Simulation summary

compound, space group, measured, theory, result
sillimanite (Al2SiO5), Pnma, density = 3.25 g/cm³ (fibrolite (sillimanite)), r²SCAN, ρ_calc 3.25 g/cm^3; energy relative to the most stable decomposition products 5 meV/atom; atomisation energy per atom 6.45 eV per atom
ZnGa2GeN4, Cmc21, -, r²SCAN, ρ_calc 6.10 g/cm^3; energy relative to the most stable decomposition products 15 meV/atom; atomisation energy per atom 4.25 eV per atom
TiPb2O4, P42/mbc, -, r2SCAN+U, ρ_calc 7.66 g/cm^3; energy relative to the most stable decomposition products 14 meV/atom
SnGe2O6, P42/mnm, -, r²SCAN, ρ_calc 6.51 g/cm^3; energy relative to the most stable decomposition products 36 meV/atom; atomisation energy per atom 4.92 eV per atom
TmKSe2, R-3m, -, r2SCAN+rVV10, ρ_calc 5.50 g/cm^3; energy relative to the most stable decomposition products -197 meV/atom
K14Cu30Au15, P4/mmm, -, PBEsol, ρ_calc 7.89 g/cm^3; energy relative to the most stable decomposition products 84 meV/atom; D(EF) 0.21 per eV per atom
tricopper arsenide, Pmmn, Cu3As (hexagonal): density = 8 g/cm³, r²SCAN, ρ_calc 8.60 g/cm^3; atomisation energy per atom 3.58 eV per atom; D(EF) 0.189 per eV per atom
BiGa2Ge4SbTe12, P1, -, r2SCAN+rVV10, ρ_calc 6.10 g/cm^3; energy relative to the most stable decomposition products 30 meV/atom; atomisation energy per atom 3.04 eV per atom